Simulation summary

- Ba3Bi2O8 (space group R-3m): DFT-r2SCAN nearest neighbours (Bi–O) 1.98 Å, nearest neighbours (Ba–O) 2.50 Å
- monoclinic TlH$_{5}$P$_{2}$O$_{8}$ (space group C2/c, No. 15): DFT-r2SCAN nearest neighbours (H–O) 1.00 Å, nearest neighbours (P–O) 1.51 Å, nearest neighbours (Tl–O) 2.88 Å
- tetragonal CaAg$_{2}$F$_{8}$ (space group P4/mcc, No. 124): DFT-r2SCAN nearest neighbours (Ag–F) 1.92 Å, nearest neighbours (Ca–F) 2.35 Å
- triclinic RbAu(SO$_{4}$)$_{2}$ (space group P-1, No. 2): DFT-r2SCAN nearest neighbours (S–O) 1.44 Å, nearest neighbours (Au–O) 2.00 Å, nearest neighbours (Rb–O) 3.00 Å
- chalcostibite-type CuSbSe$_{2}$: r2SCAN+rVV10 nearest neighbours (Cu–Se) 2.38 Å, nearest neighbours (Sb–Se) 2.60 Å
- orthorhombic Cu$_{3}$NbTe$_{2}$S$_{2}$ (space group Cmm2, No. 35): DFT-r2SCAN nearest neighbours (Nb–S) 2.31 Å, nearest neighbours (Cu–S) 2.35 Å, nearest neighbours (Cu–Te) 2.59 Å
- KNaTeO3·3H2O (space group P31c): DFT-r2SCAN nearest neighbours (H–O) 0.98 Å, nearest neighbours (Te–O) 1.87 Å, nearest neighbours (Na–O) 2.37 Å, nearest neighbours (K–O) 2.84 Å
- monoclinic HfTe$_{5}$ (space group Cm, No. 8): r2SCAN+rVV10 nearest neighbours (Te–Te) 2.90 Å, nearest neighbours (Hf–Te) 2.92 Å
- monoclinic Mg$_{2}$CdTe$_{3}$ (space group Cc, No. 9): r2SCAN+rVV10 nearest neighbours (Mg–Te) 2.78 Å, nearest neighbours (Cd–Te) 2.83 Å
- Sr2Zr7O16 (space group R-3): DFT-r2SCAN nearest neighbours (Zr–O) 2.04 Å, nearest neighbours (Sr–O) 2.54 Å
- tetragonal UPdAs$_{2}$ (space group P4/nmm, No. 129): DFT-r2SCAN nearest neighbours (Pd–As) 2.66 Å, nearest neighbours (As–As) 2.83 Å, nearest neighbours (U–As) 2.94 Å
- monoclinic ZnAl$_{2}$Se$_{2}$S$_{2}$ (space group C2, No. 5): DFT-r2SCAN nearest neighbours (Al–S) 2.27 Å, nearest neighbours (Zn–S) 2.36 Å, nearest neighbours (Al–Se) 2.38 Å
- trigonal BaGaTeO$_{6}$ (space group P-31c, No. 163): DFT-r2SCAN nearest neighbours (Te–O) 1.92 Å, nearest neighbours (Ga–O) 1.98 Å, nearest neighbours (Ba–O) 2.69 Å
- In2Te2Se (space group I41md): r2SCAN+rVV10 nearest neighbours (In–Se) 2.55 Å, nearest neighbours (In–Te) 2.80 Å
- orthorhombic LiHSeO$_{3}$ (space group P2$_{1}$2$_{1}$2$_{1}$, No. 19): DFT-r2SCAN nearest neighbours (H–O) 1.01 Å, nearest neighbours (Se–O) 1.66 Å, nearest neighbours (Li–O) 1.91 Å
- Cu2CdSiS4 (space group I-42m): DFT-r2SCAN nearest neighbours (Si–S) 2.15 Å, nearest neighbours (Cu–S) 2.30 Å, nearest neighbours (Cd–S) 2.55 Å
- cubic Li$_{3}$AlN$_{2}$ (space group Ia-3, No. 206): DFT-r2SCAN nearest neighbours (Al–N) 1.88 Å, nearest neighbours (Li–N) 2.05 Å
- hexagonal V$_{3}$S$_{4}$ (space group P6$_{3}$/m, No. 176): DFT-r2SCAN nearest neighbours (V–S) 2.38 Å
- orthorhombic CoFeS$_{2}$ (space group Aem2, No. 39): r2SCAN+rVV10 nearest neighbours (Co–S) 2.25 Å, nearest neighbours (Fe–S) 2.27 Å
- rhombohedral Ba$_{4}$CaMn$_{2}$MoO$_{12}$ (space group R3m, No. 160): r2SCAN+U nearest neighbours (Mn–O) 1.82 Å, nearest neighbours (Mo–O) 1.82 Å, nearest neighbours (Ca–O) 2.18 Å, nearest neighbours (Ba–O) 2.73 Å
- monoclinic InB$_{5}$O$_{8}$(OH)$_{2}$ (space group C2, No. 5): DFT-r2SCAN nearest neighbours (H–O) 1.06 Å, nearest neighbours (B–O) 1.44 Å, nearest neighbours (In–O) 2.15 Å
- wadeite-type K$_{2}$TiSi$_{3}$O$_{9}$: DFT-r2SCAN nearest neighbours (Si–O) 1.60 Å, nearest neighbours (Ti–O) 1.95 Å, nearest neighbours (K–O) 2.78 Å
- monoclinic Dy(H$_{2}$PO$_{2}$)$_{3}$ (space group C2/m, No. 12): r2SCAN+rVV10 nearest neighbours (H–P) 1.40 Å, nearest neighbours (P–O) 1.51 Å, nearest neighbours (Dy–O) 2.23 Å
- RbPdF3 (space group Pm-3m): DFT-r2SCAN nearest neighbours (Pd–F) 2.15 Å, nearest neighbours (Rb–F) 3.04 Å